First-principles data

With PW6B95-D3(BJ)//ωB97X-D3(BJ), we obtain for the post-reaction complex of the ligand exchange WBr5 + AlI3 → WBr4I + AlBrI2 in the gas phase (doublet) (remark: not checked against measurements; strong spin-orbit coupling is left out) an enthalpy relative to the separated reactants at 298 K of -117.4 kJ/mol.
Calculations on an intermediate of the gas-phase silylation Ir(hfac)(CO)2 + SiH4 → Ir(SiH3)(CO)2 + Hhfac (singlet, whose only reacting bonds are the old Ir-O and the new Ir-Si; Hhfac: hexafluoroacetylacetone (enol), hfac: hexafluoroacetylacetonate) with ωB97M-V//ωB97X-D3(BJ) (remark: not checked against measurements) yield an enthalpy relative to the separated reactants at 298 K of -44.0 kJ/mol.
Calculations on the post-reaction complex of the ligand exchange TiHF3 + SiH4 → TiH2F2 + SiH3F in the gas phase (singlet) with PW6B95-D3(BJ)//ωB97X-D3(BJ) (remark: not checked against measurements) yield an enthalpy relative to the separated reactants at 298 K of 59.5 kJ/mol.
Calculations on the reactant complex of the gas-phase ligand exchange Nb((CH3)3CN)(N(CH3)2)3 + AlH(CH3)2 → NbH((CH3)3CN)(N(CH3)2)2 + Al(N(CH3)2)(CH3)2 (singlet) with ωB97M-V//ωB97X-D3(BJ) (remark: not checked against measurements) yield an enthalpy relative to the separated reactants at 298 K of -142.7 kJ/mol.
With r²SCAN-D4//ωB97X-D3(BJ), we obtain for the post-reaction complex of the ligand exchange Ta(CH3O)5 + Si2H6 → TaH(CH3O)4 + CH3OSiH2SiH3 in the gas phase (singlet) (remark: not checked against measurements) an enthalpy relative to the separated reactants at 298 K of 4.1 kJ/mol.
With PW6B95-D3(BJ)//ωB97X-D3(BJ), we obtain for the post-reaction complex of the ligand exchange WO2(C2H5)Cl + Zn(C2H5)2 → WO2(C2H5)2 + Zn(C2H5)Cl in the gas phase (singlet) (remark: not checked against measurements) an enthalpy relative to the separated reactants at 298 K of -110.5 kJ/mol.
With PW6B95-D3(BJ)//ωB97X-D3(BJ), we obtain for the product complex of the gas-phase abstraction Cu(iPr-amd) + NH2 → Cu(CH3CH(CH3)NC(CH3)NC(CH3)CH3) + NH3 (doublet; iPr-amd: N,N'-diisopropylacetamidinate) (remark: not checked against measurements) an enthalpy relative to the separated reactants at 298 K of -217.3 kJ/mol.
Calculations on the post-reaction complex of the ligand exchange IrH2F4 + AlH3 → IrH3F3 + AlH2F in the gas phase (doublet) with ωB97M-V//ωB97X-D3(BJ) (remark: not checked against measurements; a species has a lower, rearranged form; strong spin-orbit coupling is left out) yield an enthalpy relative to the separated reactants at 298 K of -521.2 kJ/mol.
With ωB97M-V//ωB97X-D3(BJ), we obtain for the post-reactive complex in the gas-phase abstraction reaction of ZrF4 with SiCl3 to give ZrF3 and SiCl3F (doublet) (remark: not checked against measurements) an enthalpy relative to the separated reactants at 298 K of -22.5 kJ/mol.
Calculations on the reactant adduct in the vapor-phase protolysis step In(CH3)(OH)2 + H2O → In(OH)3 + CH4 (singlet) with r²SCAN-D4//ωB97X-D3(BJ) (remark: not checked against measurements) yield an enthalpy relative to the separated reactants at 298 K of -65.1 kJ/mol.
With PBE0-D3(BJ)//ωB97X-D3(BJ), we obtain for the post-reaction complex of the ligand exchange WOF4 + SiH(CH3)3 → WH(O)F3 + SiF(CH3)3 in the gas phase (singlet) (remark: not checked against measurements) an enthalpy relative to the separated reactants at 298 K of -59.1 kJ/mol.
With r²SCAN-D4//ωB97X-D3(BJ), we obtain for the reactant adduct in the vapor-phase protolysis step NiCl2 + CH3CH2OH → Ni(CH3CH2O)Cl + HCl (triplet) (remark: not checked against measurements) an enthalpy relative to the separated reactants at 298 K of -96.3 kJ/mol.
Calculations on the pre-reaction complex of the gas-phase ligand exchange MoH3Cl + SiH4 → MoH4 + SiH3Cl (triplet) with PBE0-D3(BJ)//ωB97X-D3(BJ) (remark: not checked against measurements) yield an enthalpy relative to the separated reactants at 298 K of -70.5 kJ/mol.
With r²SCAN-D4//ωB97X-D3(BJ), we obtain for the post-reaction complex of the ligand exchange Sn(CH3)Cl3 + Al(CH3)3 → Sn(CH3)2Cl2 + Al(CH3)2Cl in the gas phase (singlet) (remark: not checked against measurements) an enthalpy relative to the separated reactants at 298 K of -153.4 kJ/mol.
Calculations on the reactant complex of the gas-phase abstraction SiH3N(CH3)2 + Br → SiH3N(CH2)(CH3) + HBr (doublet) with ωB97M-V//ωB97X-D3(BJ) (remark: not checked against measurements) yield an enthalpy relative to the separated reactants at 298 K of -49.2 kJ/mol.
With r²SCAN-D4//ωB97X-D3(BJ), we obtain for the product complex for the gas-phase protonolysis reaction NbH2F3 + H2 → NbH3F2 + HF (singlet) (remark: not checked against measurements) an enthalpy relative to the separated reactants at 298 K of 106.3 kJ/mol.
With PBE0-D3(BJ)//ωB97X-D3(BJ), we obtain for the product complex of the gas-phase silylation Co(Me-amd)2 + Si2H6 → Co(Me-amd)(SiH3) + SiH3N(C(CH3)(NCH3))(CH3) (quartet; Me-amd: N,N'-dimethylacetamidinate) (remark: not checked against measurements) an enthalpy relative to the separated reactants at 298 K of -28.7 kJ/mol.
Calculations on an intermediate of the gas-phase ligand exchange BBr3 + Al(CH3)2Cl → BBr2Cl + Al(CH3)2Br (singlet, with both the old and the new bonds) with PBE0-D3(BJ)//ωB97X-D3(BJ) (remark: not checked against measurements) yield an enthalpy relative to the separated reactants at 298 K of -45.7 kJ/mol.
With ωB97M-V//ωB97X-D3(BJ) (ωB97X-V for some structures), we obtain for an intermediate of the gas-phase ligand exchange WO(CH3)3F + Al(CH3)3 → WO(CH3)4 + Al(CH3)2F (singlet, with both the old and the new bonds) (remark: not checked against measurements) an enthalpy relative to the separated reactants at 298 K of -86.5 kJ/mol.
Calculations on the reactant adduct in the vapor-phase protolysis step Ta(CH3)2Cl3 + HCl → Ta(CH3)Cl4 + CH4 (singlet) with PW6B95-D3(BJ)//ωB97X-D3(BJ) (remark: not checked against measurements) yield an enthalpy relative to the separated reactants at 298 K of -11.7 kJ/mol.
With PW6B95-D3(BJ)//ωB97X-D3(BJ), we obtain for the reactant adduct in the vapor-phase protolysis step MoO(OH)2Cl2 + H2O → MoO(OH)3Cl + HCl (singlet) (remark: not checked against measurements) an enthalpy relative to the separated reactants at 298 K of -40.0 kJ/mol.
Calculations on the product complex of the gas-phase ligand exchange Nb(N(CH3)2)5 + Si2H6 → NbH(N(CH3)2)4 + CH3N(CH3)SiH2SiH3 (singlet) with PW6B95-D3(BJ)//ωB97X-D3(BJ) (remark: not checked against measurements) yield an enthalpy relative to the separated reactants at 298 K of -11.5 kJ/mol.
With PW6B95-D3(BJ)//ωB97X-D3(BJ), we obtain for the product complex of the gas-phase ligand exchange SnH2(CH3)2 + AlH3 → SnH3(CH3) + AlH2(CH3) (singlet) (remark: not checked against measurements) an enthalpy relative to the separated reactants at 298 K of -57.4 kJ/mol.
Calculations on the reactant complex of the gas-phase reaction Mo(CO)5 + SiH(OSiH3)3 → MoH(Si(OSiH3)3)(CO)5 (singlet; second reactant: a molecular model of a hydride; surface modeled: silica) with ωB97M-V//ωB97X-D3(BJ) (remark: not checked against measurements) yield an enthalpy relative to the separated reactants at 298 K of -81.3 kJ/mol.
Calculations on the reactant complex of the gas-phase protolysis WH2Cp2 + HBr → WH2CpBr + CpH (singlet) with ωB97M-V//ωB97X-D3(BJ) (remark: not checked against measurements) yield an enthalpy relative to the separated reactants at 298 K of -33.5 kJ/mol.
Calculations on the product-side complex of the gas-phase protolysis Ti(CH3CH(CH3)O)4 + HI = Ti(CH3CH(CH3)O)3I + CH3CH(CH3)OH (singlet) with PBE0-D3(BJ)//ωB97X-D3(BJ) (remark: not checked against measurements) yield an enthalpy relative to the separated reactants at 298 K of -75.4 kJ/mol.
With PW6B95-D3(BJ)//ωB97X-D3(BJ), we obtain for the pre-reactive complex of the abstraction Ga(C2H5)3 + F → Ga(CH3CH)(C2H5)2 + HF in the gas phase (doublet) (remark: not checked against measurements) an enthalpy relative to the separated reactants at 298 K of -315.2 kJ/mol.
Calculations on an intermediate of the gas-phase ligand exchange Hf(N(CH3)2)4 + AlH(CH3)2 → HfH(N(CH3)2)3 + Al(N(CH3)2)(CH3)2 (singlet, with both the old and the new bonds) with PW6B95-D3(BJ)//ωB97X-D3(BJ) (remark: not checked against measurements) yield an enthalpy relative to the separated reactants at 298 K of -163.7 kJ/mol.
Calculations on the prereaction adduct in the vapor-phase silylation GaF3 + SiHCl3 → Ga(SiCl3)F2 + HF (singlet) with PBE0-D3(BJ)//ωB97X-D3(BJ) (remark: not checked against measurements) yield an enthalpy relative to the separated reactants at 298 K of -43.8 kJ/mol.
With ωB97M-V//ωB97X-D3(BJ), we obtain for the reactant complex of the gas-phase ligand exchange Ru(EtCp)(dmpd) + AlCl3 → Ru(EtCp)Cl + Al(dmpd)Cl2 (singlet; dmpd: 2,4-dimethylpentadienyl) (remark: not checked against measurements) an enthalpy relative to the separated reactants at 298 K of -134.0 kJ/mol.
Calculations on the reactant complex of the gas-phase protolysis TaH(NH2)2Cp2 + NH3 → Ta(NH2)3Cp2 + H2 (singlet) with PBE0-D3(BJ)//ωB97X-D3(BJ) (remark: not checked against measurements) yield an enthalpy relative to the separated reactants at 298 K of -15.4 kJ/mol.
With PBE0-D3(BJ)//ωB97X-D3(BJ), we obtain for the product complex of the gas-phase protolysis Ru(C2H5)Cp(CO)2 + CH3SH → Ru(C2H5)(CH3S)(CO)2 + CpH (singlet) (remark: not checked against measurements) an enthalpy relative to the separated reactants at 298 K of 57.3 kJ/mol.